r²SCAN predicts that Al₂Cd₂MgCa (space group P3̄m1, no. 164) has a ρ_calc of 4.247 g/cc, an average nearest-neighbor distance ⟨d_NN⟩ of 2.863 Å, a lattice parameter along the a axis of 4.652 Å, a c-axis length of 7.161 Å and a Cd-site bond length averaged over the 3 nearest neighbours of 2.686 Å.